Simulation summary

crystal & space group & system & functional & remark & result \\
\hline
LaFeIn₅ & No. 123 & point defect Mg(In) (12-fold site), on 1 of 20 sublattice sites & r2SCAN meta-GGA & not the ground state & substitution energy 0.20 eV \\
Cu2ScAlS2Se2 & C2 & - & GGA-PBEsol & - & hole mass (harmonic mean over directions) 0.880 m_e \\
Y₃AlSe₂ & No. 71 & - & r2SCAN-L & - & volume 24.9 Å³/atom \\
NbVGe₂Sb₂ & No. 99 & point defect Zr(Nb), on 1 of 4 sublattice sites & HSE06 hybrid DFT & doubtful: it includes the strain energy of another functional's geometry & substitution energy -0.48 eV \\
In₅Ga₃Sb₈ & No. 1 & point defect Ge(Ga) (site 3 of 3), on 1 of 6 sublattice sites & GGA-PBEsol & doubtful & substitution energy 0.79 eV \\
La₃Pd₂CuIn₃ & No. 157 & neutral point defect Pd(In), 27 atoms per supercell, pure elements as reference & AM05 & doubtful: it includes the strain energy of another functional's geometry & formation energy 0.31 eV \\
Hf3Ti4CN6 & R3m & Sn substituting for Ti (site 3 of 4), 8.33% Sn & DFT-LDA & - & density of states within about 0.4 eV of the Fermi level 0.354 states/eV per atom \\
Sc₃HfC₂S₂ & No. 156 & - & r2SCAN meta-GGA & - & calculated band gap 0.00 eV \\
Y5Bi4Te & I4/m & neutral Bi vacancy, 30-atom cell, from the pure elements & HSE06 hybrid DFT & doubtful: it includes the strain energy of another functional's geometry & formation energy 3.48 eV \\
La3Pd & Cmcm & neutral La vacancy (15-fold site), 24-atom cell, Pd-rich & GGA-PBEsol & - & formation energy 1.67 eV \\
Hf₃Zr₄TiN₈ & No. 166 & point defect Cl(N) (next to 3 Hf and 3 Zr), on 1 of 16 sublattice sites & r2SCAN+SOC & - & density of states within about 0.4 eV of the Fermi level 0.345 states/eV per atom \\
Ga₃AlPAs₃ & No. 25 & point defect Si(Al), on 1 of 4 sublattice sites & r2SCAN meta-GGA & - & lattice constant a 3.994 Å; lattice constant b 7.941 Å; lattice constant c 5.589 Å; mean distance from the doped site to its 4 nearest neighbours 2.361 Å; change in volume per atom 0.063 % \\
Mg₂Ta₂O₇ (0 1 0) & No. 2 & 15.4 Å thick film & r2SCAN meta-GGA & - & ionization potential 7.05 eV \\
Pd₃Au₃Cu₂ (1 0 0) & No. 71 & 3.9 Å thick film & r2SCAN+SOC & - & work function 5.02 eV \\
CsMgTlF₄ & No. 107 & - & GAM & - & volume 18.9 Å³/atom \\
In₂Ga₂N₃As (112̄0) & No. 160 & 5.3 Å thick film & r2SCAN meta-GGA & - & ionization potential 5.14 eV \\
AuCu3 & I4/mmm & neutral Au vacancy, 32-atom cell, Cu-rich & r2SCAN meta-GGA & - & formation energy 1.48 eV \\
In₄Se₃S & - & neutral point defect Va(In) (site 8 of 8) in a sheet, 32 atoms per supercell, pure elements as reference & PBEsol+D3 & doubtful: it includes the strain energy of another functional's geometry & formation energy 2.47 eV \\
Nb2CoSi2 & C2/m & (100) surface, 8.4 Å film & HSE06 hybrid DFT & - & calculated band gap 0.00 eV \\
Au₄Al (0 0 1) & No. 198 & 13.8 Å thick film & GGA-PBEsol & - & density of states within about 0.2 eV of the Fermi level 0.345 states/eV per atom \\
Zr₂RuGe₂ (1 0 0) & No. 127 & 16.1 Å thick film & r2SCAN meta-GGA & - & work function 3.98 eV \\
Sc₄CS₃ & No. 139 & point defect Se(S) (site 2 of 2), on 1 of 12 sublattice sites & vdW-DF2 & - & density of states within about 0.4 eV of the Fermi level 0.389 states/eV per atom \\
MgSn₅Te₆ (0 1 0) & No. 12 & 13.2 Å thick film & r2SCAN meta-GGA & - & surface energy 0.24 J/m2 \\
Y₂CuZnAs₂O₂ & No. 115 & point defect Ag(Zn), on 1 of 4 sublattice sites & vdW-DF2 & doubtful: it includes the strain energy of another functional's geometry & substitution energy 0.93 eV \\
AgNi₂AsO₆ & No. 146 & - & GGA-PBEsol & - & largest spin moment on one atom 1.394 μB \\
ZrNbNO₃ & No. 4 & - & WC & doubtful: it includes the strain energy of another functional's geometry & formation energy -2.77 eV/atom \\
Ti₄V₂C₃N₃ & No. 156 & point defect O(N) (site 2 of 3), x_O = 16.7% & TM & - & density of states within about 0.4 eV of the Fermi level 0.457 states/eV per atom \\
Ni₃Al₂ & No. 43 & - & HSE06 hybrid DFT & - & density of states within about 0.4 eV of the Fermi level 0.358 states/eV per atom \\
RbScO₂ (1 1 0) & No. 122 & 10.5 Å thick film & vdW-DF & - & electron affinity 1.33 eV \\
YRh₂Sn & No. 194 & neutral point defect Va(Sn), 32-atom host supercell & r2SCAN meta-GGA & - & density of states within about 0.4 eV of the Fermi level 0.703 states/eV per atom \\
HfNb₂N (1 0 0) & No. 129 & 9.7 Å thick film & GGA-PBEsol & - & work function 3.64 eV \\
Ti₆ZnAs₂ (101̄0) & No. 189 & 5.9 Å thick film & r2SCAN+D3(BJ) & - & surface energy 2.47 J/m2 \\